First-principles data

[transition-state theory on rev-vdW-DF2//r²SCAN+rVV10] bare (0001) face of ruthenium, reaction HfCp(NMe2)3 → C11H22HfN3* + H* (by C-H scission; HfCp(NMe2)3 = (cyclopentadienyl)tris(dimethylamido)hafnium) at a full inhibitor layer of thiophene (bound by thiophene → C4H4S*; 2.5 per nm²), at a gas pressure of 10 Pa, in a 1.57 nm² simulation cell (remark: not checked against measurements; with estimated vibrations): Arrhenius activation energy Ea with the adsorbed state as initial state, T = 250 °C = 0.54 eV, log k (base 10, k in s⁻¹) for the surface reaction from the adsorbed state at 250 °C = 3.1, log10 of the backward rate constant (s⁻¹) at 250 °C = 12.5, log10 of the reactive sticking coefficient at 250 °C = -9.1
[PBEsol+SOC + Landauer transport] the Σ77 (645)[11-2] symmetric tilt grain boundary in CsCl-type IrAl (remark: the same calculation in r2SCAN missed its lab check on pure metals' clean boundaries; may not be converged): RA product = 6.90 fΩ m², average reflection probability R = 67.9 %, area-normalised Landauer conductance, G/A = 0.09844 ×10¹⁵ S/m²
[rev-vdW-DF2] CH₃ on Cu(111), in-plane cell area 0.9 nm² (remark: at best metastable in rev-vdW-DF2; a forced packing, past saturation): average chemisorption or physisorption energy per adsorbate at 11.1 per nm², negative if bound = -1.13 eV
[r²SCAN+rVV10//rev-vdW-DF2] dissociation of adsorbed SiHCl into adsorbed SiH and Cl on Mo/Si-terminated tetragonal MoSi₂(110) (remark: not checked against measurements): ΔrE for separately adsorbed species = -0.28 eV
[DFT (r2SCAN)] an O vacancy with 2 N in place of 2 O beside it near the interface of amorphous Al2O3 on amorphous InGaZnO4, 0.2 Å into the amorphous InGaZnO4 from interface 1 (remark: one site in one model; one charge is only metastable; the defect moves or rebonds away from this site; includes a wider rearrangement of the stack; an unsure charge correction; the same calculation in HSE06 missed its lab check): E(+4/+3) − EV, with EV of amorphous InGaZnO₄ = 2.36 eV
[transition-state theory on r²SCAN+rVV10] a-Si₃N₄ surface bearing 4.3 NH₂ groups and 4.3 NH groups per nm², reaction N-H* + HfCp2Cl2 → N-Hf(C5H5)2Cl* + HCl (HfCp2Cl2 = dichlorobis(cyclopentadienyl)hafnium), at a gas pressure of 10 Pa, in a 1.16 nm² simulation cell (remark: this method missed its lab check on sticking probabilities; its edge-sharing tetrahedra may be unusually reactive; one patch of a glass that a learned potential made; the adsorbed by-product has given its proton to another atom; the slab has a lower form): log10 of the backward rate constant (s⁻¹) at 250 °C = 6.0
[r²SCAN with a full core hole] a-InGaZnO (In:Ga:Zn = 5:1:6), O atom (of those within 4 Å) whose 1s level changes most at an O vacancy (charge +2) (remark: such values missed their lab check; a learned potential made the glass; some sites aren't minima in HSE06; some sites include a lasting rearrangement of the glass): O K-edge onset (σ = 0.25 Mb, 1 eV broadening, calibrated to expt. ZnO peak, avg. of 16 sites) = 531.28 eV, onset energy E_onset of the O K absorption edge at 0.25 Mb (smallest of 16 site values, 1 eV broadening, calibrated against the measured ZnO peak) = 530.46 eV, max E_onset of the O K edge (16 sites, σ_abs = 0.25 Mb, broadening 1 eV, aligned to exp. ZnO peak) = 532.19 eV, spread (1 s.d.) of the X-ray absorption onset at the oxygen K edge among 16 sites = 0.50 eV, O K-edge NEXAFS centroid position (528 to 548 eV, broadened by 1 eV, energy axis calibrated on the experimental ZnO peak, mean of 16 absorbing sites) = 538.34 eV, O K-edge XANES centroid energy (min. of 16 sites, range 528–548 eV, broadening 1 eV, calibrated to the expt. ZnO peak) = 537.74 eV
[HSE06+rVV10 on r²SCAN+rVV10 geometries] one Sr atom on free-standing monolayer 1T-SnS2 with one S vacancy in the upper face (remark: the same calculation in r2SCAN+rVV10 missed its lab check; the highest hop lies on one face, not in the crossing): relative energy of the permeation transition state (reference: isolated atom) = -3.05 eV, energy difference between the penetration transition state and an adatom on the pristine sheet, positive if the transition state is higher = 0.71 eV